Simulation summary

Compound  Symmetry  System  Theory  Remark  Result
RbCsSbF5  Amm2  biaxially strained by +1.6% in the (100) plane, cell otherwise fixed  MS2  -  calculated band gap Eg 4.97 eV
ε-TaN  P-62m  (0001)-plane biaxial strain: +1.6%  DFT-HSE06  -  lowest zone-center optical phonon frequency (negative if imaginary) 151.0 cm⁻¹
Sr2SnI6  C2/m  +3% biaxial strain in the (001) plane, other dimensions held  rVV10  -  E(ε) − E(0) 7.738 meV/atom; mean in-plane stress σ∥ (positive = tensile) 0.854 GPa
Rb6Cs2TeSe3  Fmm2  -  DFT-HSE06  -  crystallographic density Dx 3.326 g/cm3; average nearest-neighbor distance ⟨dNN⟩ 3.556 angstrom; lattice parameter a 11.73 angstrom; lattice constant b 11.74 angstrom; c 16.58 angstrom; avg. distance from Te to its 8 NNs 3.683 angstrom
Zr2SiGeO8  I-4m2  +2% biaxial strain in the (110) plane  DFT-PBEsol  -  E(ε) − E(0) 8.252 meV/atom; mean in-plane stress σ∥ (positive = tensile) 5.751 GPa
hafnium ruthenium silicide (HfRuSi)  Pnma  -  LAK  -  calculated band gap Eg 0.00 eV
Al2BP3  P3m1  -  DFT-HSE06  -  calculated band gap Eg 1.82 eV
K3RbBeP2  R3m  -  PET-OMat-S (machine-learned potential)  -  G_VRH 8.48 GPa; Hill-averaged Young's modulus 21.71 GPa; Γ-point frequency of the computational cell's topmost phonon branch 842.0 cm⁻¹; mixing energy relative to Rb4BeP2 and K4BeP2 in the R-3m structure 5.470 meV/atom; isotropic Poisson ratio (VRH) 0.281; longitudinal sound speed in the polycrystalline material 3.801 km s⁻¹
AlIn3PSb3  Amm2  -  HSE12s  -  me* 0.05 mₑ
Ga3BP4  P-4m2  -  DFT-PBEsol  without LO-TO splitting  ω_max(Γ) 635 cm⁻¹
SrPd2Al3  P6/mmm  -  DFT-HSE06  -  formation energy -0.78 eV/atom
lithium antimonide (Li3Sb)  Immm  -  DFT (LDA)  doubtful  me* 0.38 mₑ